Computed values

formula; space group; case; theory; remark; result
HgCd2O3; R-3m; Cd migration by the interstitial mechanism, charge: 2, path: the easiest; r2SCAN on a learned potential's paths; -; migration barrier 0.36 eV
rocksalt NZr; -; Zr-vacancy-assisted migration of Zr-site Ga; r2SCAN; The lowest form has the vacancy as far from the guest as the definition allows, so they may repel, and be kept together only by the definition; "migration energy (Em) for three-dimensional transport 3.35 eV; energy of the highest-lying transition state in which the impurity atom moves 0.87 eV"
MgO; -; Zn migration by the interstitial mechanism, rock-salt, charge +2; RPA+ on r2SCAN's orbitals; this method missed its lab check; migration energy barrier for 3D percolation 0.92 eV
HfO2; Pca21; Sc migration by the vacancy mechanism, polar orthorhombic, on Hf's site, paired with a vacancy of Hf, charge -5; r2SCAN; "The guest and the vacancy have formal charges of one sign, so they may repel, and be kept together only by the definition; The r2SCAN search in 96 sites also met a path whose top is at only about 2.2 eV"; "[0 0 1] migration barrier 2.68 eV; energy of the highest-lying transition state in which the impurity atom moves 1.65 eV; upper-bound migration barrier for 2D percolation within the (0 1 0) plane 2.96 eV; upper bound on the 3D migration barrier 3.91 eV"